Simulation summary

trigonal In3P2As (space group P3m1), (0001) in-plane biaxial strain of +2%, no out-of-plane cell relaxation by DFT-LDA → average nearest-neighbor distance 2.568 Å, shortest In–neighbor distance in the first coordination shell 2.547 Å, maximum distance from In to its first-shell neighbors 2.635 Å
wurtzite GaSb (space group P6_3mc), sheared by +3.38% between the [1-100] and [11-20] axes by DFT (PBEsol) → average nearest-neighbor distance 2.632 Å, shortest Sb–neighbor distance in the first coordination shell 2.632 Å, maximum distance from Sb to its first-shell neighbors 2.654 Å
trigonal AlInAsSb (space group P3m1), keeping the InAlPSb lattice by DFT (PBEsol) → average nearest-neighbor distance 2.518 Å, mean As-site bond distance (CN = 4) 2.560 Å
monoclinic Zr4MoN5 (space group C2/m), keeping the HfZr4N5 lattice by r2SCAN meta-GGA → average nearest-neighbor distance 2.269 Å, mean Mo-site bond distance (CN = 6) 2.284 Å
hexagonal SnCdTi4C2 (space group P-6m2), (0001) in-plane biaxial strain of +2.4%, no out-of-plane cell relaxation by DFT-LDA → average nearest-neighbor distance 2.333 Å, shortest Sn–neighbor distance in the first coordination shell 2.936 Å, maximum distance from Sn to its first-shell neighbors 3.151 Å
cubic Ti4C3N (space group Pm-3m), keeping the Zr4C3N lattice by DFT (PBEsol) → average nearest-neighbor distance 2.320 Å, mean Ti-site bond distance (CN = 6) 2.320 Å
rock salt BaTe (space group Fm-3m), uniaxial ε_[001] = +3.6%, ε⊥ = 0 by DFT (PBEsol) → average nearest-neighbor distance 3.475 Å, shortest Te–neighbor distance in the first coordination shell 3.475 Å, maximum distance from Te to its first-shell neighbors 3.600 Å
orthorhombic Pd2CoTi3Ge3 (space group Amm2), sheared by +0.75% between the [010] and [001] axes by DFT (PBE) → average nearest-neighbor distance 2.494 Å, shortest Ti–neighbor distance in the first coordination shell 2.640 Å, maximum distance from Ti to its first-shell neighbors 3.072 Å
trigonal MoVSeTe3 (space group P3m1), keeping the WMoSeTe3 lattice by rev-vdW-DF2 → average nearest-neighbor distance 2.654 Å, mean V-site bond distance (CN = 6) 2.685 Å
rhombohedral AuSbO2 (space group R-3m), keeping the AuAlO2 lattice by DFT (PBE) → average nearest-neighbor distance 2.263 Å, mean Sb-site bond distance (CN = 6) 2.231 Å
hexagonal ZrW3S4Se4 (space group P-6m2), (0001) in-plane biaxial strain of +2.4%, no out-of-plane cell relaxation by PBE+D3(BJ) → average nearest-neighbor distance 2.526 Å, shortest W–neighbor distance in the first coordination shell 2.456 Å, maximum distance from W to its first-shell neighbors 2.551 Å
trigonal VInTe3 (space group P3m1), (0001) in-plane biaxial strain of +2%, no out-of-plane cell relaxation by PBE+D3(BJ) → average nearest-neighbor distance 2.783 Å, shortest Te–neighbor distance in the first coordination shell 2.769 Å, maximum distance from Te to its first-shell neighbors 2.816 Å
Fe2TiO5 (space group Cmcm), +3% biaxial strain in the (100) plane, other dimensions held by DFT (PBEsol) → average nearest-neighbor distance 1.939 Å, shortest Ti–neighbor distance in the first coordination shell 1.904 Å, maximum distance from Ti to its first-shell neighbors 2.124 Å
PtNiSi2 (space group Pmn21), +1.5% uniaxial strain along [010], other dimensions held by DFT (PBEsol) → average nearest-neighbor distance 2.353 Å, shortest Ni–neighbor distance in the first coordination shell 2.353 Å, maximum distance from Ni to its first-shell neighbors 2.826 Å
monoclinic TaNO (space group C2/m), sheared by +1.5% between the [001] and [010] axes by DFT (PBE) → average nearest-neighbor distance 1.957 Å, shortest N–neighbor distance in the first coordination shell 1.921 Å, maximum distance from N to its first-shell neighbors 2.225 Å
InSe, sheet, +2.4% uniaxial strain in its plane, at right angles to a shortest lattice vector, other dimensions held by DFT (PBE) → average nearest-neighbor distance 2.683 Å, separation of the outermost nuclei along the surface normal 5.325 Å, shortest In–neighbor distance in the first coordination shell 2.683 Å, maximum distance from In to its first-shell neighbors 2.819 Å